{"compound": "wet chemical oxidation of the Si-Si bond in silicon (cluster model Si(SiH3)(OH)2-SiH3) by aqueous HO2⁻", "system": "no further explicit waters, etchant at 1 mol/L, an alternative to the lowest path found, multistep oxidation", "method": "ωB97M-V/C-PCM//B3LYP-D4", "remark": "this method missed its lab check; with so few waters the barrier may be far off", "ΔG‡ at 25 °C (maximum rise in G from the reactants or any prior minimum) [kJ/mol]": 35.9}
{"compound": "Ge-Ge bond of the germanium cluster model GeH(OH)2-GeH3 undergoing oxidation by H2O2 plus HF in aqueous solution", "system": "3 further explicit waters, etchant at 1 mol/L, its parts already together, multistep oxidation", "method": "LC-ωPBE-D3(BJ)/SMD//B3LYP-D4", "remark": "this method missed its lab check; ωB97M-V's barriers for Ge and SiGe are far above those from measured etch rates", "ΔG‡ at 25 °C (maximum rise in G from the reactants or any prior minimum) [kJ/mol]": 146.6, "lg(k/s⁻¹) per bond from Eyring theory at 25 °C and c(preassociated etchant) = 1 mol/L": -12.9}
{"compound": "the aqueous oxidation of the Si-H bond of Si(GeH3)3-H (a cluster model of SiGe) by peracetic acid", "system": "3 further explicit waters, etchant at 1 mol/L, an alternative to the lowest path found, multistep oxidation", "method": "ωB97M-V/C-PCM//B3LYP-D4", "remark": "this method missed its lab check", "ΔG‡ at 25 °C (maximum rise in G from the reactants or any prior minimum) [kJ/mol]": 148.9}
{"compound": "aqueous-phase Si-N cleavage by HF + HCl in Si(NHSiH3)(NH2)2-NH2 (SiN cluster model)", "system": "3 further explicit waters, etchant at 1 mol/L, its parts already together, associative path", "method": "ωB97M-V/SMD//B3LYP-D4", "remark": "this method missed its lab check; ωB97M-V's Si-N barriers are far below those from measured etch rates", "ΔG‡ at 25 °C (maximum rise in G from the reactants or any prior minimum) [kJ/mol]": 30.3, "lg(k/s⁻¹) per bond from Eyring theory at 25 °C and c(preassociated etchant) = 1 mol/L": 7.5}